formula & case & functional & remark & stored energy of the relaxed damage [eV] \\
\hline
IGZO & O primary knock-on atom (PKA), layered Ga/Zn-ordered structure (b < a < c), PKA bonded to 2 Ga and 2 Zn, 182-atom supercell, 0 K, recoil about 3° off a bond axis, directed away from that neighbour, 62° from aiming at any bonded neighbour, 102° from the c axis, passing 1.0 Å from the O atom 4.2 Å ahead, one trajectory after a 15.7 eV recoil & DFT-r2SCAN & not checked against measurements & 5.98 \\
Si2N2O & recoiling Si atom, sinoite structure, axes c < b < a, bonded to 3 N and 1 O, 200-atom cell at 0 K, kicked along [0.4 -1 0.14], 32° from pointing at a bonded neighbour, on a line that passes 0.5 Å from the Si atom 3.0 Å ahead, one trajectory after a recoil of 56.3 eV & PBEsol on r2SCAN geometries & not checked against measurements & 4.64 \\
boron nitride & B primary knock-on atom (PKA), hexagonal BN structure, atom with 3 N neighbours, 192 atoms at 0 K, lattice from r2SCAN+rVV10, recoil direction [-0.54 -0.46 1 0.4] (43° from a bond), passing 0.8 Å from the B atom 5.0 Å along the path, one run with a 32.6 eV recoil & RPBE on r2SCAN geometries & not checked against measurements; run without spin, though a magnetic state lies lower & 13.59 \\
tungsten diselenide & W primary knock-on atom (PKA), 2H, 6-fold Se-coordinated, 150 atoms at 0 K, r2SCAN+rVV10 cell, knock-on direction ~3° off [10-10], 65° off a bond direction, 1.5 Å miss distance to the W atom 2.9 Å downstream, E$_{PKA}$ = 29.7 eV, one trajectory & PBEsol on r2SCAN geometries & not checked against measurements & 8.72 \\